Simulation summary

Compound, Symmetry, System, Method, Remark, Result
half-Heusler PtTiGe, -, "substitutional Bi on the Ge site, 1/8 substitution", PBE, -, substitutional energy 1.93 eV
WHf, No. 65, "(100) surface plane, 6.7-Å-thick slab", PBE, -, avg. NN distance rNN 2.721 angstrom; film thickness measured between the outermost atomic centers 5.096 angstrom; min. internuclear distance 2.670 angstrom
Ni₂Co₂Fe, No. 12, "(100) surface plane, 10.6-Å-thick slab", PBEsol, -, density of states N(E) averaged over approximately EF ± 0.2 eV 1.163 states/eV per atom; DOS spin polarization near EF -71.69 %; highest spin magnetic moment among all atomic sites 2.634 μB
GeSiN2O, Cm, "neutral O vacancy (next to 2 Ge), 30-atom cell, from the pure elements", PBEsol, doubtful: it includes the strain energy of another functional's geometry, defect formation energy 3.06 eV
KNa2CoF6, Fm-3m, -, PBE+U, -, total magnetic moment per atom 0.40 μB/atom
PtLi₂Sb, No. 216, "(110) surface plane, 9.0-Å-thick slab", PBE, -, surface energy per unit area 0.59 J/m2
Ga₂In₃P₂As₃, No. 160, "(112̄0) surface plane, 4.1-Å-thick slab", r2SCAN, -, conduction band minimum below the vacuum level 3.55 eV
ordered Si₀.₅Ge₀.₂₅Sn₀.₂₅, No. 51, "(100) surface plane, hydrogen-terminated film, 6.0 Å thick", LDA, -, ionization potential 4.60 eV